formula  theory  remark  result
P6/mmm YSi2(11-20) on Pca21 ZrO2(110), fit 3  r2SCAN+rVV10 with HSE06 band edges  this method failed a lab check: a barrier's change between two metals on one substrate  n-type barrier height 1.33 eV; p-type barrier height 4.17 eV
tetragonal FePd(001)/tetragonal Ga2AsP(001) [zincblende (100)] stack  r2SCAN+rVV10  this method failed a lab check: work of separation  ideal work of separation (W_sep) 2.59 J m⁻²
Pnma Sr2Si(100) on R-3c Fe2O3(10-11)  r2SCAN+rVV10 with HSE06 band edges  -  valence band offset (Sr2Si relative to Fe2O3) 2.34 eV; conduction band offset (Sr2Si relative to Fe2O3) -0.307 eV
cubic PbSe(100)/rock-salt MgO(100), fit 2  r2SCAN+rVV10 with HSE06 band edges  -  valence band offset (PbSe relative to MgO) 2.13 eV; conduction band offset (PbSe relative to MgO) -4.25 eV